Within r2SCAN, Be₁₇Ta₂ (No. 166) is found to have a DOS at the Fermi level of 0.19 per eV per atom.
Fe₂LaGeN (No. 63) was studied in r²SCAN+SOC, where its magnetic anisotropy energy density equals 1.59 MJ/m³ and its E_MAE equals 0.38 meV per magnetic atom.
Ni₄Co₃Zr₂ (No. 69) was studied in r2SCAN, where its net magnetic moment μ equals 0.49 μB per atom.
Within r2SCAN, Sc3MgIr2 (P4/mmm) is found to have a plasma frequency of 4.02 eV, a √⟨v_F²⟩ of 5.85 ×10⁵ m/s, a ρ0 × λ of 19.0 ×10⁻¹⁶ Ω m², a ħω_p,min of 3.67 eV, a max. plasma freq. of 4.66 eV and a ρ0λ along the best axis of 13.5 ×10⁻¹⁶ Ω m².